formula	symmetry	system	functional	remark	result
alpha-gallium sesquioxide	R-3c	B dopant on a Ga site, q = +4, B relaxed off-site, no electron–phonon scattering, defect density 1e20 cm⁻³	r2SCAN + T-matrix and Boltzmann transport	this method missed its lab check on dopants that give free carriers; the defect's scattering is probably a little low; rough, as an atom is too loosely held to be harmonic	mean phonon-defect scattering rate from the force-constant change alone (1.5 THz) 300 ns⁻¹; mean phonon-defect scattering rate from the force-constant change alone (2 THz) 240 ns⁻¹; mean phonon-defect scattering rate from the force-constant change alone (3 THz) 220 ns⁻¹; mean phonon-defect scattering rate from the force-constant change alone (4 THz) 180 ns⁻¹; mean phonon-defect scattering rate from the force-constant change alone (6 THz) 190 ns⁻¹; mean phonon-defect scattering rate from the force-constant change alone (8 THz) 200 ns⁻¹
ZnInGaO4	R3m	Er on Ga's site, ordered model, neutral, 1e20 defects/cm³	HSE06 (partly with r2SCAN force constants) + T-matrix and Boltzmann transport	the same calculation in r2SCAN missed its lab check; the real, disordered material conducts heat much less well	mean phonon-defect scattering rate from the force-constant change alone (2 THz) 2.0 ns⁻¹; mean phonon-defect scattering rate from the force-constant change alone (4 THz) 25 ns⁻¹
diamond-cubic Ge	Fd-3m	Ta on Ge's site, charge +1, Ta relaxed off the site, like an interstitial beside a vacancy, no free-carrier scattering, 1e20 defects/cm³	HSE06 (partly with r2SCAN force constants) + T-matrix and Boltzmann transport	the same calculation in r2SCAN missed its lab check on dopants that give free carriers; from a small supercell, whose images affect the defect strongly	mean phonon-defect scattering rate from the force-constant change alone (0.5 THz) 0.062 ns⁻¹; mean phonon-defect scattering rate from the force-constant change alone (1 THz) 1.1 ns⁻¹; mean phonon-defect scattering rate from the force-constant change alone (1.5 THz) 8.5 ns⁻¹; mean phonon-defect scattering rate from the force-constant change alone (2 THz) 76 ns⁻¹; mean phonon-defect scattering rate from the force-constant change alone (3 THz) 140 ns⁻¹; mean phonon-defect scattering rate from the force-constant change alone (4 THz) 170 ns⁻¹
cubic zinc monoselenide	-	Al dopant on a Zn site, charge state +1, free-carrier scattering neglected, defect concentration 1 × 10²⁰ cm⁻³	PBEsol (partly with r2SCAN force constants) + T-matrix and Boltzmann transport	the same calculation in r2SCAN missed its lab check on dopants that give free carriers; the defect's scattering is probably a little low	mean phonon-defect scattering rate from the force-constant change alone (0.5 THz) 0.0052 ns⁻¹; mean phonon-defect scattering rate from the force-constant change alone (1 THz) 0.099 ns⁻¹; mean phonon-defect scattering rate from the force-constant change alone (1.5 THz) 2.0 ns⁻¹; mean phonon-defect scattering rate from the force-constant change alone (2 THz) 21 ns⁻¹; mean phonon-defect scattering rate from the force-constant change alone (3 THz) 30 ns⁻¹
α-gallium mononitride	-	B dopant on a N site, 1 × 10²⁰ cm⁻³ defects in the -1 charge state, 1 unpaired electron each, excluding scattering by free carriers	r2SCAN + T-matrix and Boltzmann transport	this method missed its lab check on dopants that give free carriers; the defect's scattering is probably a little low; leaves out scattering by the defect's spin or reorientation; the change in the bonds probably reaches beyond the atoms calculated	mean phonon-defect scattering rate from the force-constant change alone (1 THz) 0.45 ns⁻¹; mean phonon-defect scattering rate from the force-constant change alone (1.5 THz) 2.5 ns⁻¹; mean phonon-defect scattering rate from the force-constant change alone (2 THz) 9.1 ns⁻¹; mean phonon-defect scattering rate from the force-constant change alone (3 THz) 61 ns⁻¹; mean phonon-defect scattering rate from the force-constant change alone (4 THz) 72 ns⁻¹; mean phonon-defect scattering rate from the force-constant change alone (6 THz) 41 ns⁻¹
cubic aluminium antimonide (AlSb)	F-43m	La dopant on an Al site, neutral, off-site La, vacancy–interstitial-like, defect concentration 1×10²⁰ cm⁻³	r2SCAN + T-matrix and Boltzmann transport	this method missed its lab check; rough, as an atom is too loosely held to be harmonic	mean phonon-defect scattering rate from the force-constant change alone (0.5 THz) 0.26 ns⁻¹; mean phonon-defect scattering rate from the force-constant change alone (1 THz) 10 ns⁻¹; mean phonon-defect scattering rate from the force-constant change alone (1.5 THz) 140 ns⁻¹; mean phonon-defect scattering rate from the force-constant change alone (2 THz) 87 ns⁻¹; mean phonon-defect scattering rate from the force-constant change alone (3 THz) 71 ns⁻¹
cubic indium monoarsenide	F-43m	Br dopant on an As site, charge state +2, free-carrier scattering neglected, defect concentration 1 × 10²⁰ cm⁻³	r2SCAN + T-matrix and Boltzmann transport	this method missed its lab check on dopants that give free carriers; the defect's scattering is probably a little low; the host's gap nearly or wholly closes in this functional	mean phonon-defect scattering rate from the force-constant change alone (0.5 THz) 0.17 ns⁻¹; mean phonon-defect scattering rate from the force-constant change alone (1 THz) 6.6 ns⁻¹; mean phonon-defect scattering rate from the force-constant change alone (1.5 THz) 39 ns⁻¹; mean phonon-defect scattering rate from the force-constant change alone (2 THz) 32 ns⁻¹
zinc-blende indium monophosphide	-	interstitial Na atom, charge state +1, free-carrier scattering neglected, defect concentration 1 × 10²⁰ cm⁻³	PBEsol (partly with r2SCAN force constants) + T-matrix and Boltzmann transport	the same calculation in r2SCAN missed its lab check on dopants that give free carriers; the defect's scattering is probably a little low	mean phonon-defect scattering rate from the force-constant change alone (0.5 THz) 0.023 ns⁻¹; mean phonon-defect scattering rate from the force-constant change alone (1 THz) 0.73 ns⁻¹; mean phonon-defect scattering rate from the force-constant change alone (1.5 THz) 12 ns⁻¹; mean phonon-defect scattering rate from the force-constant change alone (2 THz) 63 ns⁻¹; mean phonon-defect scattering rate from the force-constant change alone (3 THz) 17 ns⁻¹
zinc-blende gallium monoarsenide	-	interstitial Zn atom, 1 × 10²⁰ cm⁻³ defects in the +1 charge state, 1 unpaired electron each, excluding scattering by free carriers	r2SCAN + T-matrix and Boltzmann transport	this method missed its lab check on dopants that give free carriers; the defect's scattering is probably a little low; leaves out scattering by the defect's spin or reorientation	mean phonon-defect scattering rate from the force-constant change alone (0.5 THz) 0.018 ns⁻¹; mean phonon-defect scattering rate from the force-constant change alone (1 THz) 0.31 ns⁻¹; mean phonon-defect scattering rate from the force-constant change alone (1.5 THz) 3.3 ns⁻¹; mean phonon-defect scattering rate from the force-constant change alone (2 THz) 34 ns⁻¹; mean phonon-defect scattering rate from the force-constant change alone (3 THz) 26 ns⁻¹; mean phonon-defect scattering rate from the force-constant change alone (4 THz) 61 ns⁻¹
β-Si3N4	P63/m	Ga on Si's site, neutral, 1 unpaired electron, 1e20 defects/cm³	HSE06 (partly with r2SCAN force constants) + T-matrix and Boltzmann transport	the same calculation in r2SCAN missed its lab check; leaves out scattering by the defect's spin or reorientation; this method makes the pure crystal's conductivity far too high	mean phonon-defect scattering rate from the force-constant change alone (2 THz) 0.63 ns⁻¹; mean phonon-defect scattering rate from the force-constant change alone (3 THz) 7.9 ns⁻¹; mean phonon-defect scattering rate from the force-constant change alone (4 THz) 12 ns⁻¹; mean phonon-defect scattering rate from the force-constant change alone (6 THz) 95 ns⁻¹; mean phonon-defect scattering rate from the force-constant change alone (8 THz) 150 ns⁻¹; mean phonon-defect scattering rate from the force-constant change alone (12 THz) 120 ns⁻¹
cubic diamond (carbon)	-	interstitial Ar atom, defect conc. 1E20/cm³, charge 0	HSE06 (partly with r2SCAN force constants) + T-matrix and Boltzmann transport	the same calculation in r2SCAN missed its lab check; from a small supercell, whose images affect the defect strongly	mean phonon-defect scattering rate from the force-constant change alone (4 THz) 0.098 ns⁻¹; mean phonon-defect scattering rate from the force-constant change alone (6 THz) 0.55 ns⁻¹; mean phonon-defect scattering rate from the force-constant change alone (8 THz) 2.7 ns⁻¹; mean phonon-defect scattering rate from the force-constant change alone (12 THz) 22 ns⁻¹; mean phonon-defect scattering rate from the force-constant change alone (16 THz) 89 ns⁻¹; mean phonon-defect scattering rate from the force-constant change alone (24 THz) 130 ns⁻¹
zinc-blende aluminum monophosphide	-	interstitial Ni atom, defect conc. 1E20/cm³, charge 0	PBEsol (partly with r2SCAN force constants) + T-matrix and Boltzmann transport	the same calculation in r2SCAN missed its lab check	mean phonon-defect scattering rate from the force-constant change alone (1 THz) 0.014 ns⁻¹; mean phonon-defect scattering rate from the force-constant change alone (1.5 THz) 0.11 ns⁻¹; mean phonon-defect scattering rate from the force-constant change alone (2 THz) 0.62 ns⁻¹; mean phonon-defect scattering rate from the force-constant change alone (3 THz) 56 ns⁻¹; mean phonon-defect scattering rate from the force-constant change alone (4 THz) 78 ns⁻¹; mean phonon-defect scattering rate from the force-constant change alone (6 THz) 55 ns⁻¹
3C-carborundum	F-43m	interstitial N atom, 1 × 10^20 defects per cm^3, each with charge +1 and 2 unpaired electrons, no phonon scattering by free carriers	r2SCAN + T-matrix and Boltzmann transport	this method missed its lab check on dopants that give free carriers; the defect's scattering is probably a little low; leaves out scattering by the defect's spin or reorientation	mean phonon-defect scattering rate from the force-constant change alone (2 THz) 0.18 ns⁻¹; mean phonon-defect scattering rate from the force-constant change alone (3 THz) 1.1 ns⁻¹; mean phonon-defect scattering rate from the force-constant change alone (4 THz) 4.7 ns⁻¹; mean phonon-defect scattering rate from the force-constant change alone (6 THz) 58 ns⁻¹; mean phonon-defect scattering rate from the force-constant change alone (8 THz) 96 ns⁻¹; mean phonon-defect scattering rate from the force-constant change alone (12 THz) 43 ns⁻¹
wurtzite indium mononitride	-	Zr dopant on an In site, charge state +1, free-carrier scattering neglected, defect concentration 1 × 10²⁰ cm⁻³	PBEsol (partly with r2SCAN force constants) + T-matrix and Boltzmann transport	the same calculation in r2SCAN missed its lab check on dopants that give free carriers; the defect's scattering is probably a little low; the host's gap nearly or wholly closes in this functional	mean phonon-defect scattering rate from the force-constant change alone (0.5 THz) 0.0065 ns⁻¹; mean phonon-defect scattering rate from the force-constant change alone (1 THz) 0.10 ns⁻¹; mean phonon-defect scattering rate from the force-constant change alone (1.5 THz) 0.49 ns⁻¹; mean phonon-defect scattering rate from the force-constant change alone (2 THz) 1.5 ns⁻¹; mean phonon-defect scattering rate from the force-constant change alone (3 THz) 8.0 ns⁻¹; mean phonon-defect scattering rate from the force-constant change alone (4 THz) 21 ns⁻¹
zinc-blende GaSb	F-43m	Na on Ga's site, charge -2, Na relaxed off the site, like an interstitial beside a vacancy, no free-carrier scattering, 1e20 defects/cm³	PBEsol (partly with r2SCAN force constants) + T-matrix and Boltzmann transport	the same calculation in r2SCAN missed its lab check on dopants that give free carriers; the defect's scattering is probably a little low; from a small supercell, whose images affect the defect strongly; the host's gap nearly or wholly closes in this functional	mean phonon-defect scattering rate from the force-constant change alone (0.5 THz) 0.59 ns⁻¹; mean phonon-defect scattering rate from the force-constant change alone (1 THz) 53 ns⁻¹; mean phonon-defect scattering rate from the force-constant change alone (1.5 THz) 80 ns⁻¹; mean phonon-defect scattering rate from the force-constant change alone (2 THz) 110 ns⁻¹; mean phonon-defect scattering rate from the force-constant change alone (3 THz) 50 ns⁻¹